Simulation summary

crystal & system & functional & remark & result \\
\hline
gamma′-Cu$_{3}$Al & with the a axis shorter than b & LAK & not checked against measurements & (ρ₀λ)_a, constant mean free path 6.75 ×10⁻¹⁶ Ω m²; b-axis ρ₀λ figure of merit in the constant-mean-free-path approximation 8.82 ×10⁻¹⁶ Ω m²; resistivity–mean free path product for transport along c, constant-λ approximation 8.16 ×10⁻¹⁶ Ω m²; product of bulk resistivity and electron mean free path, averaged over current directions, with constant mean free path 7.81 ×10⁻¹⁶ Ω m² \\
thermal atomic layer deposition of Ru on Ru(10$\bar{1}$5) using Ru(EtCp)2 and H$_{2}$O & doses: 10 Pa for 2 s then 100 Pa for 10 s, with 5 s purges & a mean-field microkinetic model on rev-vdW-DF2 (worse than guessing on published processes) & this model missed its lab check; every site acts as a step edge in the model; the precursor already loosens a ligand as it lands; the model has no sink for the precursor's carbon, so any that stays limits growth; rests on which adsorbates are assumed to crowd each other; the precursor may go on decomposing, so the real window may end far lower; the film may be impure & lower bound of the atomic layer deposition temperature window, scanned over 50–400 °C 225 °C \\
HfCp(NMe2)3 adsorbed on bare NiSi(010), in the setting Pnma, whose b is the shortest axis & coverage 0.44 per nm², intact & rev-vdW-DF2 & the thin slab distorts; the surface is metastable, as it has a lower form & shortest interfacial N-Si bond, adsorbate N to substrate Si 1.95 Å \\
amorphous Al2O3 with 7.2 OH per nm² & surface Al atom (bonded to 4 O, and to N of the adsorbate; 1.7 Å below the adsorbate-free surface's top heavy atom) beside intact adsorbed Al(NMe2)3, coverage 0.90 per nm² & r2SCAN on r2SCAN+rVV10 geometries & one small patch, and a learned potential made the glass; the surface is metastable, as it has a lower form; at best metastable, as a reacted form is lower; a bond of the surface opens & ground-state Bader charge of Al 2.50 e; final-state partial charge on Al from Bader analysis, including the charge of the core hole 2.89 e \\
baddeleyite-type HfO$_{2}$ & O vacancy defect, in its lowest form at each charge & DFT-r2SCAN & the supercell may bias an open shell's anisotropy; not checked against measurements & strain derivative of the defect formation energy, dE_f/dε, for biaxial tension in the (001) plane, q = +1, E$_{F}$ at the VBM 40 meV/%; dE_f/dε (uniaxial stress ∥ [100], tensile ε > 0, q = +1, E$_{F}$ = E$_{VBM}$) 35 meV/% \\
low-density a-InGaZnO$_{4}$ model with ρ = 4.75 g·cm⁻³ & In atom (with a share of the trapped electrons; neighbours O at 2.07, 2.15, 2.19 and 2.30 Å; nearest metal In at 2.96 Å; 1.95 Å from the defect) at an O vacancy (charge 0; the missing O was bonded to 3 In; nearest metals In at 1.9 Å, In at 2.0 Å, In at 3.0 Å, Zn at 3.3 Å and In at 3.6 Å) & DFT-r2SCAN & not checked against measurements; a learned potential made the glass; with the core hole its sign may differ & initial-state contribution to the In 1s binding energy shift from the average over In atoms in the defect-free film -0.04 eV; In 1s binding energy shift without final-state effects, relative to the same atom in the absence of the defect 0.22 eV \\
neutral Hf atom interacting with a second neutral Hf atom in vacuum & lowest electronic state found, the interaction energy over the bare nuclei's repulsion & scalar-relativistic r2SCAN & not checked against measurements; lacks spin-orbit coupling, which matters here & Coulomb screening factor for atoms 1.1 Å apart 0.00227; Coulomb screening factor for atoms 1.2 Å apart 0.00153; Coulomb screening factor for atoms 1.3 Å apart 0.00103; Coulomb screening factor for atoms 1.4 Å apart 0.000683; Coulomb screening factor for atoms 1.5 Å apart 0.000437; Coulomb screening factor for atoms 1.6 Å apart 0.000268 \\
gas-phase reaction NbF4Br → NbF4 + Br & - & CCSD(T)//PBE0-D3(BJ) & not checked against measurements & BDE_298 283.0 kJ mol⁻¹ \\
Σ7 (321)[-111] symmetric tilt grain boundary in diamond-cubic Ge & - & DFT-r2SCAN & not checked against measurements & work of separation from the relaxed surface energies of the pristine crystal 1.76 J/m²; perfect-crystal cleavage energy for the planes of the boundary 2.39 J/m² \\
disordered RuO$_{2}$ adlayer on Ru(0001) with surface OH coverage of 3.8 per nm² (model of native RuOx on Ru) & HfCl4 adsorbed on a full inhibitor layer of acetylacetone (enol) (bound by Hacac + OH* → C5H7O2* + H2O; 2.5 per nm²), 1.57 nm² cell & r2SCAN+rVV10 & not checked against measurements; one patch of a glass that a learned potential made & molecular adsorption energy (negative if bound) -1.91 eV \\
CO on Ni-terminated delta-Ni$_{2}$Si(100), cell setting b < a < c & 1.05 nm² cell & r2SCAN+rVV10//rev-vdW-DF2 & not checked against measurements & mean adsorption energy per adsorbate at 1.0 per nm² (negative values mean binding) -2.01 eV; mean adsorption energy per adsorbate at 3.8 per nm² (negative values mean binding) -2.06 eV; mean adsorption energy per adsorbate at 5.7 per nm² (negative values mean binding) -1.89 eV; mean adsorption energy per adsorbate at 7.6 per nm² (negative values mean binding) -1.82 eV; mean adsorption energy per adsorbate at 8.6 per nm² (negative values mean binding) -1.66 eV; mean adsorption energy per adsorbate at 9.6 per nm² (negative values mean binding) -1.53 eV \\
NH$_{3}$* dissociation to NH$_{2}$* and H* on the PhEt-covered Mo(110) surface (1.7 PhEt/nm²) & 1.75 nm² cell, PhEt: ethylbenzene & harmonic transition-state theory on r2SCAN+rVV10//rev-vdW-DF2 & the same calculation in rev-vdW-DF2 missed its lab check on clean surfaces' barriers; the search may have missed a lower arrangement of the layer; any barrier to entering the layer is left out & base-10 logarithm of the reaction probability per incident gas molecule at 300 °C, if not blocked by the layer -0.5 \\
2×1-reconstructed clean Si(001) surface at −1.5% biaxial in-plane strain & reaction P (adatom) + Si (top layer) → P (top layer) + Si (adatom) (incorporation of an adatom), 2.29 nm² cell & r2SCAN+rVV10 & not checked against measurements & incorporation energy (negative if favourable) -0.45 eV \\
calcium- and zirconium-codoped wurtzite AlN, with 25% and 25% of cation sites occupied, respectively & stress-free, one quasi-random Al24Ca12Zr12N48 cell & DFT-r2SCAN & not checked against measurements & lattice constant a 3.432 Å; lattice constant c 5.165 Å \\
silanol-terminated SiO$_{2}$(101) in the α-cristobalite structure, α$_{OH}$ = 4.9 OH/nm² (single silanols only) & reaction Hf-O-H* + InMe3 → Hf-O-InMe2* + CH4 (next cycle's ligand exchange; following O-H* + HfCl4 → O-HfCl3* + HCl and then O-HfCl3* + H2O → O-HfCl2(OH)* + HCl and then O-HfCl2(OH)* + H2O → O-HfCl(OH)2* + HCl and then O-HfCl(OH)2* + H2O → O-Hf(OH)3* + HCl; the grafted Hf is bonded to one O and one OH of the surface), 1.63 nm² cell & transition-state theory on HSE06-D3(BJ)//r2SCAN+rVV10 & r2SCAN+rVV10 missed its lab check on barriers & lg(r/s⁻¹) per free surface site, gas → TS, 1 Torr, 100 °C 2.4; lg(r/s⁻¹) per free surface site, gas → TS, 1 Torr, 200 °C 1.7; lg(r/s⁻¹) per free surface site, gas → TS, 1 Torr, 300 °C 1.3; lg(r/s⁻¹) per free surface site, gas → TS, 1 Torr, 400 °C 1.0; log10 k (s⁻¹) for barrier crossing from the adsorbed state, 100 °C 4.2; log10 k (s⁻¹) for barrier crossing from the adsorbed state, 200 °C 5.9 \\
a free-standing (112) film of 6 cation layers cut from anatase (I41/amd) TiO2 & with 1 × (O replaced by 2 Cl) on each face per 29 Å² cell & LDA on r2SCAN+rVV10 geometries & not checked against measurements; these methods wrongly put other TiO2 phases below rutile & energy relative to the bulk rutile (P42/mnm) phase and free HCl and H2O at 0 K 114.7 meV per cation; relative energy of the corresponding bulk phase (bulk rutile, P42/mnm, taken as zero) -35.8 meV per cation \\
amorphous In-Zn oxide (In:Zn = 1:1) & O atom (bonded to 1 In and 3 Zn at 1.95 to 2.11 Å), defect-free, quenched sample 4 & DFT-r2SCAN & such values missed their lab check; a learned potential made the glass & nuclear quadrupole coupling constant C_Q of ¹⁷O -2.52 MHz; asymmetry parameter of the nuclear quadrupole interaction 0.87 \\
F-Si(100) surface (2×1, 1 F on each dimer atom) & etch step (*Si)2(*SiF)SiF + HF(g) → (*Si)2SiF2 + *SiHF (HF breaking the Si-Si dimer bond; doped with P; P in place of a subsurface Si, two bonds from the site), 1.18 nm² cell & RPBE//r2SCAN+rVV10 & not checked against measurements; a state is metallic, and so sensitive to the k-mesh; for very heavy doping, and the dopant's effect is uncertain by about 0.1 eV & relative energy of the product (separated reactants = 0) -0.79 eV \\
gas-phase reaction Lu(NEtMe)3 → Lu(NEtMe)2 + NEtMe & - & r2SCAN-D4//PBE0-D3(BJ) & not checked against measurements & BDE_298 332.1 kJ mol⁻¹ \\
amorphous SiOCN with 11% H (modelled as Si40O40N18C10H14) & reaction Si-N + NH3 → Si-NH2 + H-N of one molecule with one Si-N bond, at one 1.8 Å bond picked for a low transition state, with the attacked Si bonded to 1 O, 2 N and 1 C, and the leaving N to 3 Si at angles of 111° and 131° to the bond & transition-state theory on r2SCAN+rVV10 & not checked against measurements; the glass is a bond-switching model; other bonds change too; rough, as the saddle's unstable mode wasn't resolved; no tunnelling or back reaction & log₁₀ of the pseudo-first-order rate constant per bond in s⁻¹, in equilibrium with gas at 1 bar and 400 °C 1.0; log₁₀ of the pseudo-first-order rate constant per bond in s⁻¹, in equilibrium with gas at 1 bar and 900 °C 2.6 \\
atomic H adsorbed on Al/Ni-terminated NiAl(110) precovered with 8.5 CO per nm² & 0.94 nm² cell & RPBE//rev-vdW-DF2 & the same calculation in rev-vdW-DF2 missed its lab check on clean surfaces & formation energy w.r.t. H$_{2}$ gas 0.30 eV; shift in adsorption energy vs. the clean surface (positive if weaker) 0.47 eV \\
c-In$_{2}$O$_{3}$ & S replacing O, net spin 0 μB at charge +6 and 1 μB at charge +5 & DD-r2SCAN & it has rearranged away from the named sites; the same atoms are lower as another defect; one charge is never the lowest (negative U); an unsure charge correction & ΔQ in the one-dimensional configuration coordinate diagram (+6/+5) 7.33 amu^½ Å; max. atomic displacement, +6/+5 1.01 Å \\
a-InGaO (In:Ga = 1:5) & O atom (bonded to 3 Ga at 1.90 to 1.97 Å), defect-free, quenched sample 1 & HSE06 on r2SCAN geometries & such values missed their lab check; a learned potential made the glass & nuclear quadrupole coupling constant C_Q of ¹⁷O 6.10 MHz \\
phosphosilicate glass with one P to eight Si (modelled as Si32P4O74) & one HF molecule, at one cell's bottleneck, centred 2.12 Å from the nearest atom of the undisturbed glass, closest contact H to O 1.96 Å & rev-vdW-DF2 on r2SCAN+rVV10 geometries & not checked against measurements; the glass is a bond-switching model; a lower path may be missing & overall permeation barrier along the optimal minimum-energy path (MEP) through the glass, referenced to the isolated gas species 0.03 eV; migration barrier from the lowest-energy site to the highest saddle point on the most favorable path through the glass 0.69 eV \\
Al_i in amorphous Ru$_{37}$Ta$_{37}$N$_{26}$ & relaxed from the largest voids, mean over sites & DFT-r2SCAN & this method missed its lab check; a learned potential made the glass; single hops understate the barrier to diffusion & lowest barrier for a single hop 1.41 eV; saddle-point solution energy of the lowest-barrier hop vs. bulk Al 1.43 eV \\
amorphous In-Ga-Zn-O (In:Ga:Zn = 3:1:1) & O atom (neighbours Zn at 1.99 Å (which has 4 O), Zn at 2.08 Å (5 O), In at 2.17 Å (5 O), Zn at 2.22 Å (4 O); H at 1.99 Å; 1.99 Å from the defect) with the most spin in its sphere at interstitial H (charge 0; as H on metal; nearest metals In at 1.9 Å, Ga at 2.0 Å, Zn at 2.4 Å, In at 3.5 Å and Zn at 3.6 Å) & DFT-r2SCAN & a learned potential made the glass; the structure isn't a minimum in HSE06; this form is never the stable one in HSE06 & isotropic hyperfine interaction constant of the ¹⁷O nucleus -65.0 MHz; smallest-magnitude principal component of the oxygen-17 hyperfine interaction -6.0 MHz; principal value of A(¹⁷O) with the second-largest magnitude -7.0 MHz; principal ¹⁷O hyperfine coupling constant of largest magnitude -181 MHz \\
the gas-phase dissociation HfCl3(OtBu)⁺ → HfCl3⁺ + OtBu & - & ωB97M-V//ωB97X-D3(BJ) & not checked against measurements & dissociation energy D_0 3.37 eV \\
aqueous conversion of [Ce(C3H2O4)(H2O)8]⁺ (tricapped trigonal prismatic, doublet, ligand bound by 1 carboxyl O) to [Ce(C3H2O4)(H2O)7]⁺ (square antiprismatic, doublet, ligand bound by 1 carboxyl O) & balanced by liquid water; ligand, in any protonation state: malonate & ωB97M-V/SMD//B3LYP-D4 with no outer waters & not checked against measurements & standard Gibbs energy change (ΔG°, 25 °C) 5.9 kJ mol⁻¹ \\
O vacancy in the vicinity of the a-InGaZnO$_{4}$/a-SiO$_{2}$ interface (model no. 2) & 0.5 Å into the amorphous InGaZnO4 from interface 2, at a site bonded to 2 In + 1 Si & DFT-HSE06 & one site in one model; one charge is only metastable; the glass itself may hold the carrier; the defect moves or rebonds away from this site; not converged with the cell's size; a lower structure may be missing; this method missed its lab check & E$_{t}$ − E$_{v}$ (+2/0), a-InGaZnO$_{4}$ 3.15 eV; E$_{C}$ − E$_{t}$ (+2/0, a-InGaZnO$_{4}$) -0.53 eV; E$_{t}$ − E$_{v}$ (+2/0), a-SiO$_{2}$ 3.88 eV; E$_{C}$ − E$_{t}$ (+2/0, a-SiO$_{2}$) 3.59 eV \\
C-doped GaAs (F-43m, 6.9×10²⁰ cm⁻³, 3.12% of As sites substituted) & periodic array of neutral dopants, at the undoped r2SCAN lattice, no spin-orbit coupling & TASK on r2SCAN geometries & not checked against measurements & energy of the L-point electron valley measured from the conduction-band edge, without doping 0.337 eV; dopant-induced change in the L-valley offset from the conduction band edge 0.194 eV \\
gas-phase reaction TiF(OMe)3 → TiF(OMe)2 + OMe & - & r2SCAN-D4//PBE0-D3(BJ) & not checked against measurements & BDE_298 399.9 kJ mol⁻¹ \\
bare, unpassivated (10$\bar{1}$0) AlN & Al atom (in CH3AlCl; bonded to C and Cl, and to 2 N and Al of the surface) of reacted AlMe2Cl (split into CH3AlCl (on Al and N) and CH3 (on Al)), coverage 1.08 per nm² & HSE06 ΔSCF on r2SCAN+rVV10 geometries & its lab check passed, but had no case like this; its calibration, in a metal, may not carry over; other products may be lower & Al 2p3/2 core-electron binding energy (CEBE) from the adsorbate-free substrate's vacuum level on a scale anchored to one measured line 78.80 eV \\